First-principles data

Q: What does r2SCAN+rVV10 give for the reaction Sn-O + H2O → Sn-OH + H-O of one molecule with one Sn-O bond in SnO₂ (amorphous) (pristine site before the molecule arrives: 1.97 Å Sn–O bond selected for low product energy, Sn coordinated by 5 O, leaving O by 2 Sn, angle to the bond 142°) (remark: a learned potential made the glass)?
A: The net Bader charge of the tin atom under attack is 2.50 e and the Bader charge of the leaving oxygen is -1.26 e.